Simulation summary

DFT (PBEsol) run on Hf3Nb2CN4 (R-3m) finished: density of states N(E) averaged over approximately EF ± 0.4 eV = 0.341 states/eV per atom
DFT (PBEsol) run on fcc Pt (remark: doubtful: the average over energy may be far from the value at the Fermi level itself, and can even change the other way) finished: density of states N(E) averaged over approximately EF ± 0.4 eV = 1.502 states/eV per atom
DFT (PBEsol) run on V6GaSi (Pm-3), Cu substituting for Ga, 1 in 4 finished: density of states N(E) averaged over approximately EF ± 0.4 eV = 1.309 states/eV per atom
DFT (PBEsol) run on tetragonal LiAl (I41/amd), Mg(Li) defect, -0.75% biaxial strain in the (001) plane, 1/16 doping finished: density of states N(E) averaged over approximately EF ± 0.4 eV = 0.222 states/eV per atom
optB88-vdW run on orthorhombic PdSe2 (Pbca), neutral Cu(i) defect, 24-site supercell finished: density of states N(E) averaged over approximately EF ± 0.4 eV = 0.567 states/eV per atom
rev-vdW-DF2 run on NbWS2Te2 (P-6m2), neutral Nb vacancy, 24-atom cell finished: density of states N(E) averaged over approximately EF ± 0.4 eV = 0.381 states/eV per atom
r2SCAN meta-GGA run on orthorhombic AgCuAl2 (Pmmm) finished: density of states N(E) averaged over approximately EF ± 0.4 eV = 0.297 states/eV per atom
DFT (PBE) run on Al2Cu (P-3m1), Sn substituting for Al, 1 in 18 finished: density of states N(E) averaged over approximately EF ± 0.4 eV = 0.263 states/eV per atom
rev-vdW-DF2 run on orthorhombic TaC (Immm) finished: density of states N(E) averaged over approximately EF ± 0.4 eV = 0.310 states/eV per atom
revTPSS run on trigonal TaTi2Si3C6 (P3m1), Bi(Ti) defect (site 2 of 2), site fraction 1/6 (remark: doubtful: the average over energy may be far from the value at the Fermi level itself, and can even change the other way) finished: density of states N(E) averaged over approximately EF ± 0.4 eV = 0.201 states/eV per atom
r2SCAN meta-GGA run on Zr3Ti5N4 (Amm2) finished: density of states N(E) averaged over approximately EF ± 0.4 eV = 0.476 states/eV per atom
PBE+D3(BJ) run on trigonal HfNbSnS6 (P3m1), Ti(Hf) defect, site fraction 1/4 finished: density of states N(E) averaged over approximately EF ± 0.4 eV = 0.262 states/eV per atom
DFT-LDA run on orthorhombic Si4C3Ge (Pmm2), neutral Ge(Si) defect (next to 2 C), 32-site supercell finished: density of states N(E) averaged over approximately EF ± 0.4 eV = 0.085 states/eV per atom
DFT (PBEsol) run on orthorhombic Pd2SiGe (Pmc21), C(Si) defect, site fraction 1/8 finished: density of states N(E) averaged over approximately EF ± 0.4 eV = 0.289 states/eV per atom
DFT (PBE) run on Si2GeC (P-4m2) finished: density of states N(E) averaged over approximately EF ± 0.4 eV = 0.208 states/eV per atom
r2SCAN meta-GGA run on IrWO5 (Amm2) finished: density of states N(E) averaged over approximately EF ± 0.4 eV = 0.256 states/eV per atom
DFT (PBEsol) run on monoclinic Pt9AuHg2P2 (Cm), small pair separation finished: density of states N(E) averaged over approximately EF ± 0.4 eV = 0.356 states/eV per atom, pair interaction energy (negative = attractive) = 0.426 eV
r2SCAN+rVV10 run on Nb2CSn MAX phase (P63/mmc) finished: density of states N(E) averaged over approximately EF ± 0.4 eV = 0.469 states/eV per atom
r2SCAN meta-GGA run on rhombohedral La2Hf3CN4 (R-3m), O(N) defect (site 2 of 2), dopant: O, 25% finished: density of states N(E) averaged over approximately EF ± 0.4 eV = 0.243 states/eV per atom
r2SCAN meta-GGA run on monoclinic Ni8GeSi7 (Pm) finished: density of states N(E) averaged over approximately EF ± 0.4 eV = 0.263 states/eV per atom
GFN1-xTB (tight binding) run on orthorhombic NbW2MoSe8 (Pmm2), neutral Mo(W) defect (site 1 of 2), 24-site supercell finished: density of states N(E) averaged over approximately EF ± 0.4 eV = 0.304 states/eV per atom
DFT (PBE) run on rhombohedral MgBe4Au3 (R3), neutral Mg(Au) defect, 32-site supercell finished: density of states N(E) averaged over approximately EF ± 0.4 eV = 0.229 states/eV per atom
GFN1-xTB (tight binding) run on ZrMoS4 (P-6m2), under -1.6% of biaxial strain in the (0001) plane finished: density of states N(E) averaged over approximately EF ± 0.4 eV = 0.199 states/eV per atom
DFT-LDA run on hexagonal AgAl (P-6m2), neutral Va(Ag) defect, +0.8% biaxial strain in the (0001) plane, 36-atom supercell (remark: doubtful) finished: density of states N(E) averaged over approximately EF ± 0.4 eV = 0.249 states/eV per atom